1. Si2N2O in Cmc21, Al on Si's site next to Al on Si's site, charge 0, spin 1, about C1 symmetry, nucleus: O with 2 Si at 1.61 to 1.64 Å, 4.54 Å from the atom with the most spin: DFT-HSE06 ¹⁷O A-tensor eigenvalue of smallest magnitude -2.72 MHz, ¹⁷O HFC principal value A_ii (second largest in magnitude) -2.75 MHz, principal component of A(¹⁷O) with the largest absolute value -9.48 MHz, core-polarization contribution to the ¹⁷O isotropic hyperfine coupling constant 1.66 MHz
2. the reaction MoOF4* → MoF4* + O* on Mo(110) precovered with 10.7 F per nm², 1.12 nm² cell: r2SCAN+rVV10//rev-vdW-DF2 (remark: the same calculation in rev-vdW-DF2 missed its lab check on clean surfaces' barriers; the layer has a lower arrangement that the search missed; the layer rearranges into a higher form than its reference, and a lower one may exist; the barrier may be far too high, as the top wasn't joined to the reactant; no saddle, as the path falls straight to the products) E_max of the proposed path vs. gas-phase reactant -2.72 eV